compound & symmetry & system & method & result \\
\hline
YTi2Ir2 & I4/mmm & - & PET-OMat-S (machine-learned potential) & bulk modulus K 144 GPa \\
uranium borocarbide & Cmcm & +0.8% biaxial strain in the (001) plane & PBEsol+SOC & mean density of states in a window of roughly ±0.2 eV centred on E$_F$ 1.395 states/eV per atom; strain energy 2.349 meV/atom; average in-plane stress (tensile positive) 3.664 GPa \\
C1 Ge1 Sn6 & Amm2 & - & DFT-LDA & mean density of states in a window of roughly ±0.2 eV centred on E$_F$ 0.300 states/eV per atom \\
Pt2 Se8 Sn1 Zr1 & C2/m & - & HSE & theoretical band gap 1.10 eV \\